Computed values

an isolated pair of neutral Ca and Sn atoms (lowest electronic state found) was studied in scalar-relativistic r2SCAN, where its highest occupied orbital eigenvalue εH at 0.25 Å equals -1.25 eV, its highest occupied orbital eigenvalue εH at 0.3 Å equals -3.29 eV, its highest occupied orbital eigenvalue εH at 0.35 Å equals -3.11 eV, its highest occupied orbital eigenvalue εH at 0.4 Å equals -3.30 eV, its highest occupied orbital eigenvalue εH at 0.45 Å equals -3.35 eV and its highest occupied orbital eigenvalue εH at 0.5 Å equals -3.24 eV.

a free pair of neutral helium and chromium atoms (energetically most favorable electronic state identified) was studied in scalar-relativistic r2SCAN, where its highest occupied orbital eigenvalue εH at 1.2 Å equals -3.67 eV, its highest occupied orbital eigenvalue εH at 1.3 Å equals -3.06 eV, its highest occupied orbital eigenvalue εH at 1.4 Å equals -3.16 eV, its highest occupied orbital eigenvalue εH at 1.5 Å equals -3.26 eV, its highest occupied orbital eigenvalue εH at 1.6 Å equals -3.35 eV and its highest occupied orbital eigenvalue εH at 1.8 Å equals -3.51 eV.

an isolated pair of neutral Li and S atoms (lowest electronic state found) was studied in scalar-relativistic r2SCAN, where its highest occupied orbital eigenvalue εH at 0.25 Å equals -4.47 eV, its highest occupied orbital eigenvalue εH at 0.3 Å equals -6.67 eV, its highest occupied orbital eigenvalue εH at 0.35 Å equals -6.79 eV, its highest occupied orbital eigenvalue εH at 0.4 Å equals -6.43 eV, its highest occupied orbital eigenvalue εH at 0.45 Å equals -6.00 eV and its highest occupied orbital eigenvalue εH at 0.5 Å equals -5.62 eV.

a free pair of neutral aluminum and germanium atoms (energetically most favorable electronic state identified) was studied in scalar-relativistic r2SCAN, where its highest occupied orbital eigenvalue εH at 0.5 Å equals -4.04 eV, its highest occupied orbital eigenvalue εH at 0.6 Å equals -6.95 eV, its highest occupied orbital eigenvalue εH at 0.7 Å equals -7.02 eV, its highest occupied orbital eigenvalue εH at 0.8 Å equals -7.09 eV, its highest occupied orbital eigenvalue εH at 0.9 Å equals -6.71 eV and its highest occupied orbital eigenvalue εH at 1 Å equals -6.43 eV.

Within scalar-relativistic r2SCAN, a free pair of neutral scandium and lutetium atoms (energetically most favorable electronic state identified) is found to have a highest occupied orbital eigenvalue εH at 2.2 Å of -3.21 eV and a highest occupied orbital eigenvalue εH at 2.4 Å of -3.31 eV.

Within scalar-relativistic r2SCAN, a free pair of neutral sulfur and cobalt atoms (energetically most favorable electronic state identified) is found to have a highest occupied orbital eigenvalue εH at 0.5 Å of -5.38 eV, a highest occupied orbital eigenvalue εH at 0.6 Å of -6.14 eV, a highest occupied orbital eigenvalue εH at 0.7 Å of -5.16 eV, a highest occupied orbital eigenvalue εH at 0.8 Å of -4.78 eV, a highest occupied orbital eigenvalue εH at 0.9 Å of -4.52 eV and a highest occupied orbital eigenvalue εH at 1 Å of -5.11 eV.

Within scalar-relativistic r2SCAN, a free pair of neutral fluorine and mercury atoms (energetically most favorable electronic state identified) is found to have a highest occupied orbital eigenvalue εH at 1.2 Å of -2.70 eV, a highest occupied orbital eigenvalue εH at 1.3 Å of -3.57 eV, a highest occupied orbital eigenvalue εH at 1.4 Å of -4.38 eV, a highest occupied orbital eigenvalue εH at 1.5 Å of -5.05 eV, a highest occupied orbital eigenvalue εH at 1.6 Å of -5.59 eV and a highest occupied orbital eigenvalue εH at 1.8 Å of -6.38 eV.

Within scalar-relativistic r2SCAN, a free pair of neutral niobium and platinum atoms (energetically most favorable electronic state identified) is found to have a highest occupied orbital eigenvalue εH at 0.8 Å of -4.16 eV, a highest occupied orbital eigenvalue εH at 0.9 Å of -4.16 eV, a highest occupied orbital eigenvalue εH at 1 Å of -3.33 eV, a highest occupied orbital eigenvalue εH at 1.1 Å of -3.88 eV, a highest occupied orbital eigenvalue εH at 1.2 Å of -3.87 eV and a highest occupied orbital eigenvalue εH at 1.3 Å of -3.34 eV.

an isolated pair of neutral S and V atoms (lowest electronic state found) was studied in scalar-relativistic r2SCAN, where its highest occupied orbital eigenvalue εH at 1.1 Å equals -3.98 eV, its highest occupied orbital eigenvalue εH at 1.2 Å equals -3.30 eV, its highest occupied orbital eigenvalue εH at 1.3 Å equals -3.37 eV, its highest occupied orbital eigenvalue εH at 1.4 Å equals -3.37 eV, its highest occupied orbital eigenvalue εH at 1.5 Å equals -3.50 eV and its highest occupied orbital eigenvalue εH at 1.6 Å equals -3.70 eV.

Within scalar-relativistic r2SCAN, a free pair of neutral sodium and gallium atoms (energetically most favorable electronic state identified) is found to have a highest occupied orbital eigenvalue εH at 1.6 Å of -3.43 eV, a highest occupied orbital eigenvalue εH at 1.8 Å of -3.26 eV, a highest occupied orbital eigenvalue εH at 2 Å of -3.47 eV, a highest occupied orbital eigenvalue εH at 2.2 Å of -3.24 eV, a highest occupied orbital eigenvalue εH at 2.4 Å of -3.06 eV and a highest occupied orbital eigenvalue εH at 2.6 Å of -2.93 eV.

Within scalar-relativistic r2SCAN, a free pair of neutral helium and selenium atoms (energetically most favorable electronic state identified) is found to have a highest occupied orbital eigenvalue εH at 0.7 Å of -7.33 eV, a highest occupied orbital eigenvalue εH at 0.8 Å of -7.13 eV, a highest occupied orbital eigenvalue εH at 0.9 Å of -6.96 eV, a highest occupied orbital eigenvalue εH at 1 Å of -6.80 eV, a highest occupied orbital eigenvalue εH at 1.1 Å of -6.66 eV and a highest occupied orbital eigenvalue εH at 1.2 Å of -6.55 eV.

Within scalar-relativistic r2SCAN, a free pair of neutral phosphorus and titanium atoms (energetically most favorable electronic state identified) is found to have a highest occupied orbital eigenvalue εH at 1.6 Å of -4.18 eV, a highest occupied orbital eigenvalue εH at 1.8 Å of -4.36 eV and a highest occupied orbital eigenvalue εH at 2 Å of -4.49 eV.

a free pair of neutral scandium and tantalum atoms (energetically most favorable electronic state identified) was studied in scalar-relativistic r2SCAN, where its highest occupied orbital eigenvalue εH at 0.7 Å equals -5.99 eV, its highest occupied orbital eigenvalue εH at 0.8 Å equals -5.36 eV, its highest occupied orbital eigenvalue εH at 0.9 Å equals -5.08 eV, its highest occupied orbital eigenvalue εH at 1 Å equals -4.91 eV, its highest occupied orbital eigenvalue εH at 1.1 Å equals -3.86 eV and its highest occupied orbital eigenvalue εH at 1.2 Å equals -3.55 eV.

Within scalar-relativistic r2SCAN, a free pair of neutral silicon and argon atoms (energetically most favorable electronic state identified) is found to have a highest occupied orbital eigenvalue εH at 2.8 Å of -4.67 eV.

Within scalar-relativistic r2SCAN, a free pair of neutral neon and mercury atoms (energetically most favorable electronic state identified) is found to have a highest occupied orbital eigenvalue εH at 2 Å of -6.11 eV, a highest occupied orbital eigenvalue εH at 2.2 Å of -6.44 eV, a highest occupied orbital eigenvalue εH at 2.4 Å of -6.65 eV, a highest occupied orbital eigenvalue εH at 2.6 Å of -6.79 eV, a highest occupied orbital eigenvalue εH at 2.8 Å of -6.88 eV and a highest occupied orbital eigenvalue εH at 3 Å of -6.93 eV.

Within scalar-relativistic r2SCAN, a free pair of neutral nickel and silver atoms (energetically most favorable electronic state identified) is found to have a highest occupied orbital eigenvalue εH at 0.7 Å of -5.18 eV, a highest occupied orbital eigenvalue εH at 0.8 Å of -5.14 eV, a highest occupied orbital eigenvalue εH at 0.9 Å of -4.90 eV, a highest occupied orbital eigenvalue εH at 1 Å of -4.56 eV, a highest occupied orbital eigenvalue εH at 1.1 Å of -4.26 eV and a highest occupied orbital eigenvalue εH at 1.2 Å of -4.10 eV.

a free pair of neutral chlorine and osmium atoms (energetically most favorable electronic state identified) was studied in scalar-relativistic r2SCAN, where its highest occupied orbital eigenvalue εH at 1.3 Å equals -4.46 eV, its highest occupied orbital eigenvalue εH at 1.4 Å equals -4.56 eV, its highest occupied orbital eigenvalue εH at 1.5 Å equals -5.12 eV, its highest occupied orbital eigenvalue εH at 1.6 Å equals -5.27 eV, its highest occupied orbital eigenvalue εH at 1.8 Å equals -5.04 eV and its highest occupied orbital eigenvalue εH at 2 Å equals -5.04 eV.

an isolated pair of neutral Be atoms (lowest electronic state found) was studied in scalar-relativistic r2SCAN, where its highest occupied orbital eigenvalue εH at 0.6 Å equals -6.36 eV, its highest occupied orbital eigenvalue εH at 0.7 Å equals -6.13 eV, its highest occupied orbital eigenvalue εH at 0.8 Å equals -5.95 eV, its highest occupied orbital eigenvalue εH at 0.9 Å equals -5.84 eV, its highest occupied orbital eigenvalue εH at 1 Å equals -5.79 eV and its highest occupied orbital eigenvalue εH at 1.1 Å equals -5.60 eV.

a free pair of neutral barium and tungsten atoms (energetically most favorable electronic state identified) was studied in scalar-relativistic r2SCAN, where its highest occupied orbital eigenvalue εH at 0.4 Å equals -3.67 eV, its highest occupied orbital eigenvalue εH at 0.45 Å equals -5.37 eV, its highest occupied orbital eigenvalue εH at 0.5 Å equals -5.36 eV, its highest occupied orbital eigenvalue εH at 0.6 Å equals -1.43 eV, its highest occupied orbital eigenvalue εH at 0.7 Å equals -3.27 eV and its highest occupied orbital eigenvalue εH at 0.8 Å equals -4.34 eV.

a free pair of neutral helium and tellurium atoms (energetically most favorable electronic state identified) was studied in scalar-relativistic r2SCAN, where its highest occupied orbital eigenvalue εH at 0.1 Å equals -8.25 eV, its highest occupied orbital eigenvalue εH at 0.125 Å equals -8.22 eV, its highest occupied orbital eigenvalue εH at 0.15 Å equals -8.20 eV, its highest occupied orbital eigenvalue εH at 0.2 Å equals -8.05 eV, its highest occupied orbital eigenvalue εH at 0.25 Å equals -7.71 eV and its highest occupied orbital eigenvalue εH at 0.3 Å equals -7.57 eV.

a free pair of neutral neon and cadmium atoms (energetically most favorable electronic state identified) was studied in scalar-relativistic r2SCAN, where its highest occupied orbital eigenvalue εH at 0.5 Å equals -5.52 eV, its highest occupied orbital eigenvalue εH at 0.6 Å equals -5.45 eV, its highest occupied orbital eigenvalue εH at 0.7 Å equals -4.22 eV, its highest occupied orbital eigenvalue εH at 0.8 Å equals -3.89 eV, its highest occupied orbital eigenvalue εH at 0.9 Å equals -3.56 eV and its highest occupied orbital eigenvalue εH at 1 Å equals -3.07 eV.

Within scalar-relativistic r2SCAN, a free pair of neutral gallium and strontium atoms (energetically most favorable electronic state identified) is found to have a highest occupied orbital eigenvalue εH at 2 Å of -3.27 eV, a highest occupied orbital eigenvalue εH at 2.2 Å of -3.40 eV, a highest occupied orbital eigenvalue εH at 2.4 Å of -3.56 eV and a highest occupied orbital eigenvalue εH at 2.6 Å of -3.35 eV.

Within scalar-relativistic r2SCAN, a free pair of neutral iron and lead atoms (energetically most favorable electronic state identified) is found to have a highest occupied orbital eigenvalue εH at 0.8 Å of -4.60 eV, a highest occupied orbital eigenvalue εH at 0.9 Å of -4.71 eV, a highest occupied orbital eigenvalue εH at 1 Å of -5.29 eV, a highest occupied orbital eigenvalue εH at 1.1 Å of -5.01 eV, a highest occupied orbital eigenvalue εH at 1.2 Å of -4.76 eV and a highest occupied orbital eigenvalue εH at 1.3 Å of -4.42 eV.

Within scalar-relativistic r2SCAN, a free pair of neutral nitrogen and tungsten atoms (energetically most favorable electronic state identified) is found to have a highest occupied orbital eigenvalue εH at 0.5 Å of -3.83 eV, a highest occupied orbital eigenvalue εH at 0.6 Å of -3.86 eV, a highest occupied orbital eigenvalue εH at 0.7 Å of -3.69 eV, a highest occupied orbital eigenvalue εH at 0.8 Å of -2.76 eV, a highest occupied orbital eigenvalue εH at 0.9 Å of -3.71 eV and a highest occupied orbital eigenvalue εH at 1 Å of -4.08 eV.

a free pair of neutral aluminum and tellurium atoms (energetically most favorable electronic state identified) was studied in scalar-relativistic r2SCAN, where its highest occupied orbital eigenvalue εH at 1.1 Å equals -3.45 eV, its highest occupied orbital eigenvalue εH at 1.2 Å equals -3.68 eV, its highest occupied orbital eigenvalue εH at 1.3 Å equals -3.96 eV, its highest occupied orbital eigenvalue εH at 1.4 Å equals -4.29 eV, its highest occupied orbital eigenvalue εH at 1.5 Å equals -4.64 eV and its highest occupied orbital eigenvalue εH at 1.6 Å equals -4.96 eV.

a free pair of neutral selenium and tellurium atoms (energetically most favorable electronic state identified) was studied in scalar-relativistic r2SCAN, where its highest occupied orbital eigenvalue εH at 2.2 Å equals -5.52 eV.

Within scalar-relativistic r2SCAN, a free pair of neutral calcium and rubidium atoms (energetically most favorable electronic state identified) is found to have a highest occupied orbital eigenvalue εH at 1.2 Å of -3.22 eV, a highest occupied orbital eigenvalue εH at 1.3 Å of -2.41 eV, a highest occupied orbital eigenvalue εH at 1.4 Å of -1.97 eV, a highest occupied orbital eigenvalue εH at 1.5 Å of -1.76 eV, a highest occupied orbital eigenvalue εH at 1.6 Å of -2.17 eV and a highest occupied orbital eigenvalue εH at 1.8 Å of -1.99 eV.

a free pair of neutral hydrogen and palladium atoms (energetically most favorable electronic state identified) was studied in scalar-relativistic r2SCAN, where its highest occupied orbital eigenvalue εH at 0.25 Å equals -4.86 eV, its highest occupied orbital eigenvalue εH at 0.3 Å equals -4.88 eV, its highest occupied orbital eigenvalue εH at 0.35 Å equals -4.91 eV, its highest occupied orbital eigenvalue εH at 0.4 Å equals -4.93 eV, its highest occupied orbital eigenvalue εH at 0.45 Å equals -4.95 eV and its highest occupied orbital eigenvalue εH at 0.5 Å equals -4.96 eV.

Within scalar-relativistic r2SCAN, a free pair of neutral boron and vanadium atoms (energetically most favorable electronic state identified) is found to have a highest occupied orbital eigenvalue εH at 0.8 Å of -1.78 eV, a highest occupied orbital eigenvalue εH at 0.9 Å of -3.35 eV, a highest occupied orbital eigenvalue εH at 1 Å of -3.96 eV, a highest occupied orbital eigenvalue εH at 1.1 Å of -3.82 eV, a highest occupied orbital eigenvalue εH at 1.2 Å of -3.78 eV and a highest occupied orbital eigenvalue εH at 1.3 Å of -3.75 eV.

a free pair of neutral oxygen and potassium atoms (energetically most favorable electronic state identified) was studied in scalar-relativistic r2SCAN, where its highest occupied orbital eigenvalue εH at 0.1 Å equals -2.91 eV, its highest occupied orbital eigenvalue εH at 0.125 Å equals -2.23 eV, its highest occupied orbital eigenvalue εH at 0.15 Å equals -1.98 eV, its highest occupied orbital eigenvalue εH at 0.2 Å equals -2.11 eV, its highest occupied orbital eigenvalue εH at 0.25 Å equals -2.42 eV and its highest occupied orbital eigenvalue εH at 0.3 Å equals -2.52 eV.

Within scalar-relativistic r2SCAN, the isolated neutral P–P diatomic system (energetically most favorable electronic state identified) is found to have a highest occupied orbital eigenvalue εH at 0.4 Å of -5.98 eV, a highest occupied orbital eigenvalue εH at 0.45 Å of -5.83 eV, a highest occupied orbital eigenvalue εH at 0.5 Å of -5.10 eV, a highest occupied orbital eigenvalue εH at 0.6 Å of -4.91 eV, a highest occupied orbital eigenvalue εH at 0.7 Å of -4.35 eV and a highest occupied orbital eigenvalue εH at 0.8 Å of -3.97 eV.

an isolated pair of neutral B and Cu atoms (lowest electronic state found) was studied in scalar-relativistic r2SCAN, where its highest occupied orbital eigenvalue εH at 1.4 Å equals -4.31 eV, its highest occupied orbital eigenvalue εH at 1.5 Å equals -4.91 eV and its highest occupied orbital eigenvalue εH at 1.6 Å equals -4.96 eV.